wurtzite AlN with Dy on 4.17% of the cation sites, stress-free, one quasi-random Al46Dy2N48 cell, uniform polarization reversal through the layered hexagonal structure / HSE06 on r²SCAN+rVV10 geometries (remark: 4f levels left out) / computed band gap (at the transition state): 4.36 eV
tetragonal (P42/nmc) ZrO2 with Y on 6.25% of the cation sites, Ce on 3.12% of the cation sites and compensating vacancies on 1.56% of the O sites, stress-free, one quasi-random Zr29Y2CeO63 cell / HSE06 on r²SCAN+rVV10 geometries (remark: not checked against measurements) / computed band gap (counting any defect levels): 4.07 eV
polar orthorhombic (Pca21) HfO2 with Y on 12.5% of the cation sites and compensating vacancies on 3.12% of the O sites, stress-free, one quasi-random Hf28Y4O62 cell / HSE06 on r²SCAN+rVV10 geometries (remark: not checked against measurements) / computed band gap (counting any defect levels): 5.41 eV
La-doped m-ZrO<sub>2</sub> (P21/c), 6.25 cat% La, with 1.56% compensating O vacancies, clamped to the polar phase's (111) plane at +3% biaxial strain, in its own lowest orientation, one quasi-random Zr30La2O63 cell / DFT (r2SCAN) (remark: not checked against measurements) / computed band gap (counting any defect levels): 4.04 eV
non-polar orthorhombic (Pbcn) HfO2 with Al on 12.5% of the cation sites and compensating vacancies on 3.12% of the O sites, with the dopants clustered on neighbouring sites, stress-free, Hf28Al4O62 cell / r²SCAN+rVV10 (remark: not checked against measurements) / computed band gap (counting any defect levels): 4.48 eV
monoclinic P21/c HfO<sub>2</sub> with 12.5% of the cation sites substituted by Ta and 3.12% left vacant for charge compensation, stress-free, one quasi-random Hf27Ta4O64 cell / HSE06 on r²SCAN+rVV10 geometries (remark: not checked against measurements) / computed band gap (counting any defect levels): 5.18 eV
GaS/Ga<sub>2</sub>S<sub>3</sub> heterobilayer with polar α-In<sub>2</sub>Se<sub>3</sub>-type Ga<sub>2</sub>S<sub>3</sub>, 1×1 on 1×1 cells, the polar layer strained to fit, the polar layer's dipole away from GaS, which lies on its sixfold side / HSE06 on r²SCAN+rVV10 geometries (remark: not checked against measurements) / computed band gap: 1.99 eV
rutile TiO2 with 1 Sc for Ti and 1 V for Ti in 8 formula units, lowest arrangement found, stress-free, space group P1 / HSE06 on r²SCAN+rVV10 geometries (remark: not checked against measurements) / computed band gap: 3.16 eV
antipolar Pbca-HfO<sub>2</sub> with 3.12% of the host cations replaced by strontium and 1.56% of the oxygen sites left vacant to compensate, clamped to the polar phase's (111) plane at 0% biaxial strain, in its own lowest orientation, one quasi-random Hf31SrO63 cell / HSE06 on r²SCAN+rVV10 geometries (remark: not checked against measurements) / computed band gap (counting any defect levels): 5.91 eV
4-layer hexagonal (4H) form of NdGaO<sub>3</sub>, stress-free, space group P31c / HSE06 on r²SCAN+rVV10 geometries (remark: not checked against measurements; the 4H hexagonal cell's phonons weren't tested; 4f levels left out) / computed band gap: 5.77 eV
La-doped m-ZrO<sub>2</sub> (P21/c), 18.8 cat% La, with 4.69% compensating O vacancies, stress-free, one quasi-random Zr26La6O61 cell / HSE06 on r²SCAN+rVV10 geometries (remark: not checked against measurements) / computed band gap (counting any defect levels): 5.28 eV
rocksalt-structured AlN with 12.5% of its cation sites taken by Zn and 4.17% by Mo, stress-free, one quasi-random Al40Zn6Mo2N48 cell / DFT (r2SCAN) (remark: the same calculation in HSE06 missed its lab check) / computed band gap (counting any defect levels): 0.80 eV
Sc-doped antipolar o-ZrO<sub>2</sub> (Pbca), Sc on 6.25% of cation sites, 1.56% compensating and 1.56% uncompensated V_O as fractions of O sites, stress-free, one quasi-random Zr30Sc2O62 cell / DFT (r2SCAN) (remark: not checked against measurements) / computed band gap (counting any defect levels): 1.60 eV
antipolar Pbca-ZrO<sub>2</sub> with 3.12% of the host cations replaced by strontium and 1.56% of the oxygen sites left vacant to compensate, clamped to the polar phase's (001) plane at -2% biaxial strain, in its own lowest orientation, one quasi-random Zr31SrO63 cell / DFT-PBEsol (remark: not checked against measurements) / computed band gap (counting any defect levels): 3.71 eV
Si:ZrO<sub>2</sub> in the antipolar Pbca phase, 18.8 cation% Si, stress-free, one quasi-random Zr26Si6O64 cell / HSE06 on r²SCAN+rVV10 geometries (remark: not checked against measurements) / computed band gap (counting any defect levels): 5.06 eV
wurtzite GaN doped with 58.3% Sc on the cation sites, stress-free, one quasi-random Sc28Ga20N48 cell, uniform polarization reversal through the layered hexagonal structure / HSE06 on r²SCAN+rVV10 geometries / computed band gap (at the transition state): 2.48 eV
monoclinic HfO<sub>2</sub> (P21/c), clamped to the polar phase's (011) plane at 0% biaxial strain, in its own lowest orientation / HSE06 on r²SCAN+rVV10 geometries (remark: not checked against measurements) / computed band gap: 6.00 eV
Ce-doped m-Hf<sub>0.5</sub>Zr<sub>0.5</sub>O<sub>2</sub> (P21/c), 3.12 cat% Ce, stress-free, one quasi-random Zr16Hf15CeO64 cell / r²SCAN+rVV10 (remark: not checked against measurements) / computed band gap (counting any defect levels): 2.49 eV
tetragonal (P42/nmc) ZrO2 with Ti on 6.25% of the cation sites, clamped to the polar phase's (111) plane at 0% biaxial strain, in its own lowest orientation, one quasi-random Zr30Ti2O64 cell / HSE06 on r²SCAN+rVV10 geometries (remark: not checked against measurements) / computed band gap (counting any defect levels): 5.16 eV
Al<sub>0.67</sub>Sc<sub>0.33</sub>N in the flat-layer P6_3/mmc-type hexagonal structure (planarity imposed), 8.33% of cation sites occupied by Y, clamped to the wurtzite phase's (0001) plane at +1% biaxial strain, one quasi-random Al28Sc16Y4N48 cell / HSE06 on r²SCAN+rVV10 geometries (remark: this method missed its lab check) / computed band gap (counting any defect levels): 2.19 eV
wurtzite Al0.75Sc0.25N with Mg on 18.8% of the cation sites and compensating vacancies on 6.25% of the N sites, stress-free, one quasi-random Al27Sc12Mg9N45 cell / hybrid DFT (HSE06) (remark: this method missed its lab check) / computed band gap (counting any defect levels): 2.18 eV
HfO<sub>2</sub>:Sn (polar orthorhombic, Pca2_1) with Sn on 3.12% of cation sites and 1.56% of O sites vacant, the vacancies uncompensated, stress-free, one quasi-random Hf31SnO63 cell / DFT (LDA) (remark: not checked against measurements) / computed band gap (counting any defect levels): 2.74 eV
Pca2₁ ZrO<sub>2</sub> with Ca on 3.12% and Ta on 6.25% of the cation sites, stress-free, one quasi-random Zr29Ta2CaO64 cell / hybrid DFT (HSE06) (remark: not checked against measurements) / computed band gap (counting any defect levels): 5.28 eV
ZB ZnO containing 66.7% magnesium (cation basis), stress-free, one quasi-random Mg32Zn16O48 cell / DFT (LDA) (remark: the same calculation in HSE06 missed its lab check) / computed band gap (counting any defect levels): 2.34 eV
ZB Al<sub>0.75</sub>Sc<sub>0.25</sub>N containing 2.08% boron (cation basis), stress-free, one quasi-random Al35Sc12BN48 cell / HSE06 on r²SCAN+rVV10 geometries (remark: this method missed its lab check) / computed band gap (counting any defect levels): 3.97 eV
wurtzite AlN with Lu on 8.33% of the cation sites, (0001) film at 0% biaxial strain, one quasi-random Al44Lu4N48 cell / HSE06 on r²SCAN+rVV10 geometries (remark: this method missed its lab check) / computed band gap (counting any defect levels): 5.18 eV
perovskite LaLuO<sub>3</sub> / HSE06 on r²SCAN+rVV10 geometries (remark: 4f levels left out) / computed band gap: 6.59 eV; vs measured: optical gap 5.6 eV (perovskite)
vacancy-compensated Ge-doped Al<sub>0.67</sub>Sc<sub>0.33</sub>N in the layered hexagonal phase, kept flat, with 12.5% Ge and 4.17% vacancies per cation site, stress-free, one quasi-random Al24Sc16Ge6N48 cell / r²SCAN+rVV10 (remark: the same calculation in HSE06 missed its lab check) / computed band gap (counting any defect levels): 2.25 eV
wurtzite GaN with Y on 8.33% of the cation sites, (0001) film at +2% biaxial strain, one quasi-random Ga44Y4N48 cell / HSE06 on r²SCAN+rVV10 geometries (remark: this method missed its lab check) / computed band gap (counting any defect levels): 2.91 eV
rutile-phase TiO<sub>2</sub>, (110) film strained 25% of the way to the lattice of RhO2, space group Ima2 / DFT-PBEsol (remark: not checked against measurements; its symmetry isn't settled) / computed band gap: 1.85 eV
wurtzite AlN with In on 16.7% of the cation sites, with the dopants filling adjacent basal planes in turn, stress-free, Al40In8N48 cell / hybrid DFT (HSE06) (remark: this method missed its lab check) / computed band gap (counting any defect levels): 3.56 eV
wurtzite GaN with 8.33% Li and 16.7% Si on the cation sublattice, stress-free, one quasi-random Ga36Si8Li4N48 cell / r²SCAN+rVV10 (remark: the same calculation in HSE06 missed its lab check) / computed band gap (counting any defect levels): 1.56 eV